When an O atom (neighbours Ga at 1.88 Å (which has 4 O), In at 2.12 Å (5 O), In at 2.18 Å (5 O); 2.89 Å from the defect) at an O vacancy (charge +2; the missing O was bonded to 3 In; nearest metals In at 2.3 Å, In at 2.4 Å, In at 3.0 Å, Ga at 3.5 Å and In at 3.6 Å) in low-density amorphous structure of InGaZnO4 at 5.53 grams per cubic centimetre is calculated with r²SCAN (remark: not checked against measurements; a learned potential made the glass; includes a lasting rearrangement of the glass; without the cell's charged background, about 0.2 eV higher per unit of positive charge; with the core hole its sign may differ), the O 1s XPS binding energy shift (initial-state approximation) referenced to the mean of all O sites in the defect-free film is 0.05 eV and the change in the atom's initial-state O 1s binding energy on introducing the defect is 0.83 eV. When an O atom (bonded to 1 In and 2 Ga; 2.73 Å from the defect) at an O vacancy holding two H (charge +2; as one H on metal and a hydroxyl; the missing O was bonded to 2 In, 1 Ga and 1 Zn; nearest metals Ga at 1.7 Å, In at 2.2 Å, Zn at 2.6 Å, In at 2.7 Å and Ga at 3.7 Å) in amorphous In-Ga-Zn-O (In:Ga:Zn = 1:3:2) is calculated with r²SCAN (remark: not checked against measurements; a learned potential made the glass; without the cell's charged background, about 0.2 eV higher per unit of positive charge; with the core hole its sign may differ), the O 1s XPS binding energy shift (initial-state approximation) referenced to the mean of all O sites in the defect-free film is -0.02 eV and the change in the atom's initial-state O 1s binding energy on introducing the defect is 0.14 eV. We ran r²SCAN on an O atom (bonded to 3 In and 1 Zn; 3.74 Å from the defect) at interstitial H (charge -1; as a hydroxyl; nearest metals Zn at 2.1 Å, In at 2.5 Å, In at 2.5 Å, In at 2.6 Å and In at 3.2 Å) in amorphous In-Zn oxide (In:Zn = 5:1) (remark: not checked against measurements; a learned potential made the glass; it may ionize in a larger cell; metals trap two of the electrons, and in HSE06 such forms are almost never as stable as charge +1; without the cell's charged background, about 0.2 eV higher per unit of positive charge; with the core hole its sign may differ) and found that its O 1s XPS binding energy shift (initial-state approximation) referenced to the mean of all O sites in the defect-free film is -0.41 eV and its change in the atom's initial-state O 1s binding energy on introducing the defect is -0.05 eV. When an O atom (bonded to 3 In and 1 Ga; 3.07 Å from the defect) at interstitial H (charge +1; as a hydroxyl; nearest metals Zn at 2.4 Å, Ga at 2.5 Å, In at 2.7 Å, Zn at 2.8 Å and Ga at 3.1 Å) in amorphous In-Ga-Zn-O (In:Ga:Zn = 2:1:1) is calculated with r²SCAN (remark: not checked against measurements; a learned potential made the glass; without the cell's charged background, about 0.2 eV higher per unit of positive charge; with the core hole its sign may differ), the O 1s XPS binding energy shift (initial-state approximation) referenced to the mean of all O sites in the defect-free film is -0.07 eV and the change in the atom's initial-state O 1s binding energy on introducing the defect is 0.06 eV. When an O atom (neighbours Ga at 1.87 Å (which has 4 O), In at 2.20 Å (5 O), In at 2.26 Å (3 O), In at 2.43 Å (6 O); 3.08 Å from the defect) at an O vacancy (charge 0; the missing O was bonded to 2 In and 1 Zn; nearest metals In at 1.3 Å, In at 2.2 Å, Zn at 2.8 Å, Ga at 3.2 Å and In at 3.5 Å) in amorphous In-Ga-Zn oxide (In:Ga:Zn = 3:1:1) is calculated with r²SCAN (remark: not checked against measurements; a learned potential made the glass; includes a lasting rearrangement of the glass; with the core hole its sign may differ), the O 1s XPS binding energy shift (initial-state approximation) referenced to the mean of all O sites in the defect-free film is 0.84 eV and the change in the atom's initial-state O 1s binding energy on introducing the defect is 0.56 eV.